DFT results

bare W(110) vs. amorphous Si₃N₄, NH₂ and NH densities 4.3 and 4.3 nm⁻², initial uptake of HfCl4 after the inhibitor thiophene (100 Pa; a full layer wherever it stays), precursor at 10 Pa by transition-state theory on rev-vdW-DF2//r2SCAN+rVV10 (no better than guessing on published processes) (remark: this method missed its lab check on sticking probabilities; first steps on ideal surfaces, not a film's selectivity; one patch of a glass that a learned potential made; the limits are for a further step that takes 1 s or no time; the slab has a lower form; this approach missed its lab check on selectivity; uptake on Si3N4 may be too high; uptake on W(110) is rough) -> lower limit of log10 of the uptake-rate ratio W(110)/Si₃N₄ at 150 °C -13.4, lower limit of log10 of the uptake-rate ratio W(110)/Si₃N₄ at 250 °C -14.2, lower limit of log10 of the uptake-rate ratio W(110)/Si₃N₄ at 350 °C -14.8, upper limit of log10 of the uptake rate on W(110) over that on Si₃N₄ at 150 °C -0.6, upper limit of log10 of the uptake rate on W(110) over that on Si₃N₄ at 250 °C -1.2, upper limit of log10 of the uptake rate on W(110) over that on Si₃N₄ at 350 °C -1.7